Computed values

According to r²SCAN+rVV10, an inhibitor layer of butanethiol (bound by BuSH + OH* → C4H9S* + H2O) on OH-covered m-HfO2(-111) (terminal hydroxyls: 2.3 nm⁻², bridging hydroxyls: 2.3 nm⁻²) (1.31 nm² cell, 0.8 molecules per nm²) has a mean interatomic distance of the S-Hf bonds to the surface of 2.72 angstrom, an average total Bader charge of the largest chemisorbed fragment of a molecule of -0.62 e and a change in surface dipole moment per simulation cell from the uninhibited surface (positive when its positive end faces outward) of 0.15 e Å.